Simulation summary

transition-state theory on rev-vdW-DF2//r2SCAN+rVV10 run on OH-terminated amorphous SiO2 (4.1 OH nm⁻²), reaction O-[C3H9Si]* + MoF6 → O-MoF5* + [C3H9Si]F at a full inhibitor layer of (dimethylamino)trimethylsilane (bound by SiMe3(NMe2) + H* → SiC3H9* + C2H7N; 2.8 per nm²), less one molecule per cell,, 1.45 nm² cell, gas at 10 Pa (remark: not checked against measurements; an unconfirmed saddle; one patch of a glass that a learned potential made; the slab has a lower form; with estimated vibrations) finished: lg(k/s⁻¹) for the reaction starting from the adsorbed state, 400 °C = -1.2